First-principles data

Within r²SCAN, nickel monosilicide in Pnma (MnP prototype, lattice parameters b < a < c, [100] compression with the remaining stresses relaxed to zero) (remark: not well converged with the k-mesh, so an early peak may not be real) is found to have a true compressive stress at 12% compression of 31.9 GPa, a true compressive stress at 12.5% compression of 32.5 GPa, a true compressive stress at 12.8% compression of 32.1 GPa, a true compressive stress at 13% compression of 29.6 GPa and a true compressive stress at 14% compression of 34.1 GPa.
An In atom (neighbours O at 2.11, 2.14, 2.19, 2.19, 2.23 and 2.35 Å; nearest metal Ga at 3.03 Å) in amorphous In-Ga-Zn oxide (In:Ga:Zn = 5:1:3) (defect-free, quenched sample 1) was studied in r²SCAN (remark: not checked against measurements; a learned potential made the glass), where its In 1s binding energy shift in the initial-state approximation, relative to the In mean in the pristine film equals -0.07 eV.
Within binary-encounter-Bethe (BEB) theory on Hartree-Fock orbitals with an ωB97M-V threshold, gaseous Si(NsBu2) (name: (di-sec-butylamido)silicon) (remark: not checked against measurements) is found to have a 50 eV total electron ionisation (EI) cross-section of 25.4 Å², a 70 eV total electron ionisation (EI) cross-section of 26.7 Å², a 100 eV total electron ionisation (EI) cross-section of 25.8 Å², a 200 eV total electron ionisation (EI) cross-section of 20.1 Å², a 500 eV total electron ionisation (EI) cross-section of 11.7 Å² and a 1000 eV total electron ionisation (EI) cross-section of 7.05 Å².
gaseous ZnMe(NHMe) (name: methyl(methylamido)zinc) was studied in ωB97M-V//ωB97X-D3(BJ) (remark: not checked against measurements), where its IE_v equals 8.06 eV and its adiabatic IP equals 7.85 eV.
The reaction Si-O + HF → Si-F + H-O of one molecule with one Si-O bond in amorphous SiOₓ with x = 1.75 (modelled as Si40O70) (at one 1.62 Å bond picked as typical, with the attacked Si bonded to 4 O, and the leaving O to 2 Si at an angle of 135° to the bond) was studied in r2SCAN on r2SCAN+rVV10 geometries (remark: the same calculation in r2SCAN+rVV10 missed its lab check on reaction energies; the glass is a bond-switching model; the attacked bond doesn't fully break), where its overall reaction energy from the free gas molecule and guest-free glass to the product (negative if downhill) equals 0.80 eV.
An O atom (bonded to 4 In; 1.73 Å from the defect) at interstitial H (charge -1; as a hydroxyl; nearest metals In at 2.3 Å, Zn at 2.3 Å, In at 2.4 Å, In at 2.5 Å and In at 2.9 Å) in amorphous indium zinc oxide with an atomic In:Zn ratio of 2:1 was studied in r²SCAN (remark: such values missed their lab check; a learned potential made the glass; it may ionize in a larger cell; metals trap two of the electrons, and in HSE06 such forms are almost never as stable as charge +1; includes a lasting rearrangement of the glass), where its electric quadrupole coupling constant C_Q of the O-17 nucleus equals -1.88 MHz and its ηQ equals 0.78.
Within ωB97M-V/C-PCM//B3LYP-D4, the aqueous cleavage of the Sn-O bond of Sn(OH)3-OSn(OH)2CH3 (a cluster model of a tin-oxo resist) by acid hydrolysis with H3O⁺ (hydrolytic pathway, 1 M etchant, 3 added explicit waters) (remark: this method missed its lab check; the change with temperature is unreliable; the metal has fewer neighbors than in many solids, so may react far more easily than its film; the metal may hold too few waters; ωB97M-V's barriers on metals are below measured ones; forms with a further bridge, which can be much lower, were left out) is found to have a base-10 logarithm of the per-bond Eyring rate in s⁻¹ at 80 °C and an etchant concentration of 1 mol L⁻¹ of 3.9 and a base-10 logarithm of the per-bond Eyring rate in s⁻¹ at 160 °C and an etchant concentration of 1 mol L⁻¹ of 5.5.
Within PBEsol on HSE06 geometries, an Al dopant on a Ti site (Al_{Ti}) in anatase titania in I41/amd (charge +1, spin 1, about Cs symmetry, nucleus: O with 1 Al at 1.98 Å and 2 Ti at 2.10 to 2.28 Å, with the most spin, mean of 2 alike) (remark: a lower, rearranged state exists) is found to have an isotropic hyperfine parameter a for ¹⁷O of -12.5 MHz, a ¹⁷O anisotropic HFCC A_aniso (A∥ = A_iso + 2A_aniso) of -49.4 MHz, a CQ(¹⁷O) of -9.87 MHz and a site spin magnetisation (Voronoi-cell integration) of 0.679 electrons.
The 14 O atoms (those within 4 Å of the defect) at an O vacancy holding one H (charge -1; as H on metal; the missing O was bonded to 2 In and 1 Ga; nearest metals Ga at 1.9 Å, In at 2.0 Å, In at 2.2 Å, Zn at 3.3 Å and Zn at 3.4 Å) in amorphous InGaZnO4 of low density (4.75 g/cm³) was studied in r²SCAN (remark: not checked against measurements; a learned potential made the glass; the structure isn't a minimum in HSE06; metals trap two of the electrons, and in HSE06 such forms are almost never as stable as charge +1; without the cell's charged background, about 0.2 eV higher per unit of positive charge), where its mean O 1s binding energy shift in the initial-state approximation, relative to the same atoms without the defect equals -0.23 eV.
Within RPBE, aluminium in Fm-3m (stretched along [100] with all other stress components relaxed to a constant 2 GPa hydrostatic tension, stress and strain in excess of their hydrostatic values) is found to have a true stress at 1% elongation of 0.58 GPa, a true stress at 2.5% elongation of 1.44 GPa, a true stress at 5% elongation of 2.75 GPa, a true stress at 7.5% elongation of 3.92 GPa, a true stress at 10% elongation of 5.00 GPa and a true stress at 12.5% elongation of 5.96 GPa.
Within HSE06 on r2SCAN geometries, a Ga atom (bonded to 4 O; 2.91 Å from the defect) at interstitial H (charge -1; as a hydroxyl; nearest metals Ga at 2.4 Å, Ga at 2.4 Å, Zn at 2.9 Å, Ga at 2.9 Å and Ga at 3.3 Å) in amorphous gallium zinc oxide with an atomic Ga:Zn ratio of 5:1 (remark: such values missed their lab check; a learned potential made the glass; metals trap two of the electrons, and in HSE06 such forms are almost never as stable as charge +1) is found to have a nuclear quadrupole coupling constant C_Q of ⁷¹Ga of -16.9 MHz.
The reaction SiH4(g) → SiH3* + H* (dissociative adsorption; SiH3 goes to the As atom and H to the Ga atom) at two top atoms that surface each other across a trough (bare Ga and bare As) on clean GaAs(110) (1.35 nm² cell) was studied in rev-vdW-DF2//r2SCAN+rVV10 (remark: not checked against measurements), where its ΔE_ads before reaction (negative if bound) equals -0.28 eV and its reaction energy from separated reactants to product equals -0.14 eV.
Interstitial F in As2Se3 in C2/m (in the growth that favours it most, with chemical potentials relative to the elements of -2.97 eV for F) was studied in r2SCAN+rVV10 with HSE06 band edges (remark: a lower state may be missing; not checked against measurements), where its charge-state +1 formation energy (EF at the VB maximum) equals 0.87 eV, its charge-state 0 formation energy (EF at the VB maximum) equals 1.57 eV, its charge-state -1 formation energy (EF at the VB maximum) equals 1.65 eV and its defect formation energy at mid-gap equals 1.12 eV.
Within RPBE on r2SCAN+rVV10 geometries, one Bi atom on free-standing pristine monolayer 1T-PtSe2 (remark: not checked against measurements) is found to have a trans-sheet penetration energy barrier measured from the as-landed position of 2.42 eV.
the gas-phase dissociative ionization e⁻ + PdO(OH) → Pd(OH)⁺ + O + 2 e⁻ was studied in B2GP-PLYP-D3(BJ)//ωB97X-D3(BJ) (remark: not checked against measurements), where its thermodynamic threshold energy at 0 K equals 11.71 eV.
Within HSE, a Cr dopant on a Hf site (Cr_{Hf}) in baddeleyite-type hafnium dioxide (net magnetization 1 μB (q = +1), 2 μB (q = 0)) is found to have a mass-weighted atomic displacement between the relaxed +1 and 0 charge states of 3.14 amu^½ Å and a maximum ionic displacement between the +1 and 0 charge states of 0.22 Å.
Within HSE06+rVV10 on r2SCAN+rVV10 geometries, K adatom on free-standing graphene with a H-passivated six-atom pore (one ring missing), one H on each of the 6 rim atoms (remark: not checked against measurements) is found to have a trans-sheet penetration energy barrier measured from the as-landed position of 2.03 eV.
the electron-induced heterolytic cleavage MoF5 → MoF4⁺ + F⁻ in the gas phase was studied in CCSD(T)//ωB97X-D3(BJ) (remark: not checked against measurements; some of this molecule's thresholds have a large triples correction), where its thermodynamic threshold energy at 0 K equals 10.20 eV.
The reaction Mg(C5H5)2(g) + H* → MgC5H5* + C5H6(g) (exchange with a surface group; the molecule's C atom bonds to the surface group's H atom, and the rest of the molecule stays on the surface) at a surface P atom on H-covered 2×2 GaP(001) surface (one H per dimer, 1.18 nm² cell) was studied in r2SCAN+rVV10, where its change in activation energy on including ZPE, with the adsorbed state as the initial state equals -0.09 eV, its ZPE(TS) − ZPE(separated reactants) equals -0.10 eV, its zero-point energy correction to the adsorption energy before reaction equals -0.01 eV and its ZPE correction to the reaction energy, separated reactants → separated products equals 0.02 eV.
A H–vacancy defect pair (H_{i}–V_{As}) in cubic boron monoarsenide in F-43m (ground-state configuration in each charge state) was studied in HSE (remark: not checked against measurements), where its formation energy relative to the unstrained crystal at -1.5% hydrostatic volume strain, charge +1, Fermi energy at the valence band edge equals 44 meV, its formation energy relative to the unstrained crystal at +1.5% hydrostatic volume strain, charge +1, Fermi energy at the valence band edge equals -53 meV, its formation energy shift for q = +1 at EF = EV under -2% in-plane biaxial strain on (001), energetically preferred orientation equals 114 meV, its formation energy shift for q = +1 at EF = EV under +2% in-plane biaxial strain on (001), energetically preferred orientation equals 23 meV, its E_form(ε = -1%) − E_form(ε = 0), uniaxial σ ∥ [110], q = +1, EF = EV, lowest-energy orientation equals 71 meV and its E_form(ε = +1%) − E_form(ε = 0), uniaxial σ ∥ [110], q = +1, EF = EV, lowest-energy orientation equals 4 meV.
A surface Mo atom (bonded to O and 10 Mo, and to O of the adsorbate; 1.1 Å below the adsorbate-free surface's top heavy atom) beside intact adsorbed SiMe3(OMe) on Mo(110), with half a layer of O in threefold hollows (2×1) (coverage 0.89 per nm²) was studied in RPBE ΔSCF on r2SCAN+rVV10 geometries (remark: its lab check passed, but had no case like this; at best metastable, as a reacted form is lower), where its Fermi-referenced Mo 3d5/2 XPS binding energy calibrated to a single measured peak equals 228.14 eV and its Mo 3d5/2 CLS relative to the substrate component equals 0.24 eV.
single Re atom on free-standing monolayer 1H-WS2 with a single W vacancy (at its adsorption site) was studied in r2SCAN+rVV10 (remark: the spin state depends on the k-mesh), where its Hirshfeld moment on Re equals 0.28 μ_B and its total magnetization equals 1 μ_B.
Within detailed balance with unit sticking on RPBE//rev-vdW-DF2, AlH2(N(CH3)2)* on mixed Al/Co-terminated CoAl(110) (remark: the same calculation in rev-vdW-DF2 missed its lab check on binding energies) is found to have a desorption rate constant at 200 °C, log10(k/s⁻¹) of -13.6, a desorption rate constant at 300 °C, log10(k/s⁻¹) of -8.5 and a desorption rate constant at 400 °C, log10(k/s⁻¹) of -4.9.
Within r2SCAN+rVV10 on rescaled rev-vdW-DF2 geometries, subsurface interstitial O under the Si-terminated NiSi2(111) surface (2.0 O atoms/nm², most stable site up to 2.58 Å deep) (remark: the same calculation in rev-vdW-DF2 missed its lab check on pure metals) is found to have an energy change on absorbing O from H2O(g) and releasing H2(g) (negative if energetically favourable) of 0.97 eV and an energy relative to adsorbed O of 0.91 eV.
Within LAK on r2SCAN geometries, fluorine-doped SnO2 (space group P42/mnm) with 2.08% of the oxygen substituted (1.1×10²¹ dopant atoms/cm³) (regularly spaced neutral dopants, constrained to the pristine r2SCAN cell, no SO coupling) (remark: the same calculation in HSE06 missed its lab check) is found to have a theoretical carrier-induced bandgap shift at matched electron density (undoped host, uniform neutralising background) of -0.002 eV, an upward shift of the absorption onset energy (pristine host, same electron density, uniform neutralising background) of 1.446 eV, a m*e,opt of the undoped host at matched carrier density with jellium compensation of 0.407 m_0 and an unscreened ħω_p (undoped host, same electron count, jellium background) of 1.97 eV.
the reaction Ru(C6H6)(chd)* → Ru(chd)* + C6H6* on Ru(0001) precovered with 7.5 H per nm² (1.59 nm² cell, chd: 1,3-cyclohexadiene) was studied in harmonic transition-state theory on optB88-vdW//rev-vdW-DF2 (remark: the same calculation in rev-vdW-DF2 missed its lab check on clean surfaces' barriers; the path may rise further; any barrier to entering the layer is left out; only an estimate, as no saddle converged; may be too fast, as any rise to the separated fragments isn't counted), where its log10 γ (reaction probability per gas-phase collision with the surface, no blocking by the layer, 300 °C) equals -0.1.
One NO molecule in amorphous organosilicate dielectric (SiCOH) averaging 0.33 methyl groups per silicon atom (simulated as Si30C10O55H30) (deepest energy well in a single cell, centered 2.82 Å from the closest atom of the undisturbed matrix, with a closest contact of 2.70 Å between O and H) was studied in PBE0-D3(BJ) on r2SCAN+rVV10 geometries (remark: not checked against measurements; the glass is a bond-switching model; the search can miss sites where the gas takes an electron or reacts), where its E(host + dissolved gas) − E(host) − E(free gas) equals -0.24 eV.
Butanethiol adsorbed on Si0.5Ge0.5(100), with OH on each dimer's Si and H on its Ge, on alternate sides of the row (surface cell area 1.22 nm²) was studied in transition-state theory on r2SCAN+rVV10 (remark: not checked against measurements; one random arrangement of the alloy), where its Arrhenius desorption activation energy of the intact molecule at 250 °C equals 0.57 eV, its log10 of the prefactor of molecular desorption in s⁻¹ at 250 °C equals 17.2, its log10 of the rate constant for non-dissociative desorption in s⁻¹ at 150 °C equals 10.4, its log10 of the rate constant for non-dissociative desorption in s⁻¹ at 250 °C equals 11.7 and its log10 of the rate constant for non-dissociative desorption in s⁻¹ at 350 °C equals 12.6.
Si_Ta in ε-TaN(10-11) (N termination, site depth 0.6 Å) was studied in rev-vdW-DF2, where its z(Si) − z(top atoms of clean surface) equals -0.58 Å, its Δr(Si) relative to the lattice site equals 0.50 Å, its minimum Si–N interatomic distance equals 1.79 Å, its Bader charge on Si equals 1.12 e and its largest atomic displacement in the host lattice equals 0.20 Å.
Within rev-vdW-DF2 with spin-orbit coupling, a 5-layer stack of WS2 in AbA CaC BcB CbC BcB stacking (sites lettered from the bottom, anions in capitals) (remark: not checked against measurements) is found to have a theoretical band gap of 0.97 eV.
Within r2SCAN on r2SCAN+rVV10 geometries, a C atom (in C6H18N3Ti; bonded to 3 H and N; one of 6 alike) of the adsorbed product of the step N-H* + Ti(NMe2)4 → N-Ti(NMe2)3* + HNMe2 on β-Si3N4(0001) with 6.0 NH2 and 6.0 NH per nm² (coverage 0.67 per nm²) (remark: the product may have lower forms) is found to have a C Bader charge (ground state) of 0.39 e, a Bader charge on core-ionised C, counting the hole's positive charge of -0.76 e, a number of electrons gained by the adsorbate on core-hole formation from Bader analysis, which overestimates the charge transfer of 0.12 and a peak-to-peak variation of the initial-state carbon 1s shift among like atoms of 0.41 eV.
OH adsorbed on O-precovered Rh(111) with 6.0 O atoms per nm² (supercell area of 1.01 nm²) was studied in r2SCAN+rVV10//rev-vdW-DF2 (remark: the same calculation in rev-vdW-DF2 missed its lab check on clean surfaces; the slab's lower magnetic state isn't used), where its ΔE_form (ref. H2O(g) and H2(g)) equals 0.27 eV and its adsorption energy relative to that on the clean surface (positive = destabilized) equals 0.46 eV.